First-principles data

CuBS2 in I-42d
functional: GW (G0W0 from r²SCAN)
median energy of the optical transitions: 6.558 eV

magnesium zinc mercury arsenide (Mg$_{4}$ZnHgAs$_{4}$) in P3m1, 1:1 superlattice
functional: EV93
median energy of the optical transitions: 3.197 eV

SiGe in P2$_{1}$, 4:4 superlattice
functional: HSE06
median energy of the optical transitions: 3.366 eV

zirconium hafnium oxide (ZrHfO$_{4}$) in I4$_{1}$/a
functional: DD-RSH-CAM
remark: doubtful: a label or description may not fit the structure that was computed
median energy of the optical transitions: 11.35 eV

MgSnO$_{3}$ (magnesium metastannate) in Cmcm
functional: revM11
median energy of the optical transitions: 17.68 eV

chalcopyrite CuBSe$_{2}$
functional: GW (G0W0 from r²SCAN)
median energy of the optical transitions: 5.495 eV

rubidium potassium copper carbide (RbKCu$_{2}$C$_{4}$) in P$\bar{4}$m2, 1:1 superlattice
functional: PBEsol
median energy of the optical transitions: 4.023 eV

Zn2Cd2SeTe3 in R3m, 4 + 4 superlattice
functional: HSE06
median energy of the optical transitions: 5.338 eV

K$_{2}$Na$_{2}$PoTe in P4mm, 1:1 superlattice
functional: r2SCAN
median energy of the optical transitions: 5.017 eV

Pb$_{3}$SnSe$_{2}$Te$_{2}$ in Cm
functional: PBEsol
median energy of the optical transitions: 1.913 eV

cubic perovskite strontium metasilicate
functional: LC-ωPBE
median energy of the optical transitions: 20.29 eV

Mg2PN3 in Cmc21
functional: RS-DDH
median energy of the optical transitions: 11.50 eV

tetragonal perovskite potassium niobium oxide
functional: DD-RSH-CAM
median energy of the optical transitions: 9.067 eV

tetragonal BaTiO3 in P4mm
functional: DD-PBE0
median energy of the optical transitions: 8.522 eV

KNaNb2O6 in P4mm, 1 + 1 superlattice
functional: r2SCAN
median energy of the optical transitions: 5.956 eV

yttrium tantalum niobium oxide (Y$_{2}$TaNbO$_{8}$) in P2/c, 2:2 superlattice
functional: HSE06
median energy of the optical transitions: 10.15 eV

Ba$_{2}$CPNI$_{2}$ in Cm
functional: HSE06
median energy of the optical transitions: 7.166 eV

SbNbO$_{4}$ in Cmc2$_{1}$
functional: r²SCAN+rVV10
median energy of the optical transitions: 6.385 eV

GeSeS in Pmmn, 4 + 4 superlattice
functional: HSE06+D3(BJ)
median energy of the optical transitions: 6.404 eV

cubic perovskite yttrium orthoaluminate in Pm$\bar{3}$m
functional: GW (G0W0 from HSE06)
median energy of the optical transitions: 11.45 eV

AlGaSSe2 in Pmm2, 2 + 2 superlattice
functional: HSE06
median energy of the optical transitions: 7.074 eV

lanthanum lutetium potassium fluoride (LaLuK$_{2}$F$_{8}$) in P4/mmm, 1:1 superlattice
functional: PBEsol
median energy of the optical transitions: 12.39 eV

BaCaMg4Sb4 in Cmmm, 1 + 1 superlattice
functional: PBE0
median energy of the optical transitions: 4.114 eV

LaYAl2O6 in P4/mmm, 2 + 2 superlattice
functional: GW (G0W0 from HSE06)
median energy of the optical transitions: 11.23 eV